{"formula": "AuS2", "sg": "Fmmm", "xc": "r²SCAN+rVV10", "cell volume per atom [Å3/atom]": 22.1}